DFT results

According to DFT-PBEsol, Pd2CuZn (space group C2/m) (remark: without LO-TO splitting) has a highest Γ-point phonon frequency of 250 cm⁻¹.

At the Stillinger-Weber (force field) level, CdZn2SeTe2 (space group P2) (remark: doubtful: it relaxed to a cell whose proportions differ from the given one's by over 8%; without LO-TO splitting) shows a highest Γ-point phonon frequency of 268 cm⁻¹.

At the r2SCAN+D4 level, ordered Ba0.5Sr0.5CuSF (space group P4mm) (+2.4% shear, axes [110] and [001]) (remark: without LO-TO splitting) shows a highest Γ-point phonon frequency of 315 cm⁻¹.

At the vdW-DF-cx level, LaIrH6 (space group R-3m) (remark: without LO-TO splitting) shows a highest Γ-point phonon frequency of 2092 cm⁻¹.

At the SevenNet-0 (machine-learned potential) level, Zr4MgSiC2 (space group P-6m2) (remark: without LO-TO splitting) shows a highest Γ-point phonon frequency of 488 cm⁻¹.

According to DFT-PBEsol, NbWSiC3 (space group P3m1) (under biaxial strain of -1.6% in the (10-10) plane) (remark: without LO-TO splitting) has a highest Γ-point phonon frequency of 772 cm⁻¹.

At the PET-OMat-S (machine-learned potential) level, In4AlN2Sb3 (space group R3m) (remark: without LO-TO splitting) shows a highest Γ-point phonon frequency of 653 cm⁻¹.

At the DFT-PBEsol level, Li3Cl2At (space group Imm2) (+2.4% biaxial strain in the (001) plane) (remark: without LO-TO splitting) shows a highest Γ-point phonon frequency of 369 cm⁻¹.